Computed values

| Crystal | Symmetry | Functional | Remark | Result |
|---|---|---|---|---|
| Fe2CoPdNi2 | C2/m | r²SCAN | - | N(E) within ~0.2 eV of E_F 0.716 states/eV per atom; near-E_F spin polarization -61.31 %; largest single-site spin moment (m_max) 3.105 μB |
| TlMnVBr6 | P312 | r2SCAN+rVV10 | doubtful: the run may have ended in a false, metastable or unconverged electronic or spin state | N(E) within ~0.4 eV of E_F 0.433 states/eV per atom |